Calculated properties

When an Al dopant on a Zn site (Al_Zn) (next to 1 Se and 3 Te) in ordered Hg0.25Zn0.75Se0.25Te0.75 (Amm2, no. 38) (1 in 12) is calculated with vdW-DF (remark: doubtful: it includes the strain energy of another functional's geometry), the ΔE_sub is 0.11 eV.
When Au substituting for Ca in K2NiF4-type Ca2SiO4 (I4/mmm) (1 in 10) is calculated with MACE-MPA-0 (machine-learned potential), the ΔE_sub is 7.38 eV.
When an In dopant on a Rh site (In_Rh) in Rh3W (P63/mmc, no. 194) (1 in 18) is calculated with r²SCAN, the ΔE_sub is 1.10 eV.
We ran PBEsol on a Cl dopant on a Ga site (Cl_Ga) in Ga2Te5 (I4/m, no. 87) (1 in 8) and found that its ΔE_sub is 1.79 eV.
We ran PET-OMat-S (machine-learned potential) on a Ga dopant on a Si site (Ga_Si) (site 2 of 2) in ordered Sn1.5Si1.5N4 (C2, no. 5) (1 in 6) and found that its ΔE_sub is 1.91 eV.
We ran r²SCAN+D3(BJ) on a Si dopant on a Mg site (Si_Mg) in GeMgP2 (I-42d, no. 122) (1 in 8) and found that its ΔE_sub is 2.62 eV.
We ran PET-OMat-S (machine-learned potential) on a P dopant on a Sn site (P_Sn) in kesterite Cu2Se4SnZn (I-4, no. 82) (1 in 4) and found that its ΔE_sub is 1.64 eV.
When Sn substituting for Ge (next to 1 Ge, 3 Pd and 5 Zr) in Zr2PdGe2 (C2/m) (1 in 12) is calculated with r²SCAN, the ΔE_sub is 0.95 eV.
When Rh substituting for Si (4-fold site) in BaSi4O9 (P-6c2) (1 in 8) is calculated with MS1 (remark: doubtful: it includes the strain energy of another functional's geometry), the ΔE_sub is 8.03 eV.
When W substituting for Ti in ilmenite NiTiO3 (R-3) (1 in 8) is calculated with PBEsol (remark: not the ground state), the ΔE_sub is 3.18 eV.
When a Ga dopant on a W site (Ga_W) (next to 6 Se) in SSe3TaW (P3m1, no. 156) (1 in 6) is calculated with r²SCAN+D3(BJ), the ΔE_sub is 3.55 eV.
When a Si dopant on a C site (Si_C) in CV3Zr3 (Fd-3m, no. 227) (1 in 4) is calculated with r²SCAN-L (remark: doubtful: it includes the strain energy of another functional's geometry), the ΔE_sub is 1.87 eV.
We ran WC on V substituting for W in MoWO6 (P4mm) (1 in 4) (remark: doubtful: it includes the strain energy of another functional's geometry) and found that its ΔE_sub is 1.94 eV.
When a P dopant on a C site (P_C) (site 1 of 8) in C8NbSi4Zr3 (Pm, no. 6) (1 in 16) is calculated with SevenNet-0 (machine-learned potential), the ΔE_sub is 0.41 eV.
When a Na dopant on a Ba site (Na_Ba) in Ruddlesden-Popper Ba2O4Zr (1 in 10) is calculated with SevenNet-l3i5 (machine-learned potential), the ΔE_sub is 3.33 eV.
When an As dopant on a P site (As_P) in P2PdW (P63/mmc, no. 194) (1 in 16) is calculated with r²SCAN+SOC, the ΔE_sub is 0.57 eV.
We ran r²SCAN+rVV10 on Ni substituting for V in VN (I41md) (1 in 18) and found that its ΔE_sub is 4.45 eV.
When a Ru dopant on a Rh site (Ru_Rh) in BNiRh2Sc (P4/mmm, no. 123) (1 in 12) is calculated with mBEEF (remark: doubtful: it includes the strain energy of another functional's geometry), the ΔE_sub is 0.88 eV.
When Pt substituting for Ni in CoNiAl6 (P-6m2) (1 in 4) is calculated with r²SCAN, the ΔE_sub is -0.94 eV.
We ran PBEsol on an Al dopant on a Cd site (Al_Cd) in ordered Mg0.25Cd0.25Hg0.5Te (R3m, no. 160) (1 in 4) (remark: doubtful) and found that its ΔE_sub is 0.57 eV.
We ran r²SCAN+SOC on Ge substituting for Al in Pd3Al (I4/mcm) (1 in 8) (remark: doubtful: it includes the strain energy of another functional's geometry) and found that its ΔE_sub is 0.88 eV.
We ran r²SCAN+D3(BJ)-ATM+SOC on a Ti dopant on an Y site (Ti_Y) in AlB2-type B2Y (1 in 8) and found that its ΔE_sub is -0.37 eV.
We ran HSE06 on a Hf dopant on a Ta site (Hf_Ta) in GeTaW (P31m, no. 157) (1 in 9) and found that its ΔE_sub is -0.48 eV.
We ran r²SCAN on an In dopant on a Cd site (In_Cd) (site 2 of 2) in BeCd3O4 (Pmn21, no. 31) (1 in 12) and found that its ΔE_sub is -0.82 eV.
We ran MACE-MPA-0 (machine-learned potential) on a Fe dopant on a Si site (Fe_Si) (site 2 of 2) in 4H-CSi (1 in 16) and found that its ΔE_sub is 2.76 eV.
When Zn substituting for Ti in β-Al2TiO5 (Cmcm) (1 in 6) is calculated with PBEsol, the ΔE_sub is 8.82 eV.
When a Pd dopant on a Ni site (Pd_Ni) (8-fold site) in Ge4Ni3TiY2 (P-4m2, no. 115) (1 in 12) is calculated with HSE06 (remark: doubtful: it includes the strain energy of another functional's geometry), the ΔE_sub is -0.87 eV.
When Ru substituting for Hf (4-fold site) in Hf3Si2 (P4/mbm) (1 in 24) is calculated with HSE06, the ΔE_sub is 0.30 eV.
We ran r²SCAN on a Mg dopant on an In site (Mg_In) in AuBaGeIn2 (I4mm, no. 107) (1 in 10) (remark: doubtful) and found that its ΔE_sub is -0.17 eV.
When a Sn dopant on a Ge site (Sn_Ge) in GeTi2 (I4/mmm, no. 139) (1 in 10) is calculated with r²SCAN+SOC, the ΔE_sub is 1.13 eV.
When Ca substituting for Sn in Ti2Sn (P63/mmc) (1 in 12) is calculated with r²SCAN+SOC (remark: doubtful: it includes the strain energy of another functional's geometry), the ΔE_sub is 3.68 eV.
When a Zr dopant on a Sc site (Zr_Sc) in CFe2PSc (Cmcm, no. 63) (1 in 6) is calculated with LDA (remark: doubtful: it includes the strain energy of another functional's geometry), the ΔE_sub is 0.01 eV.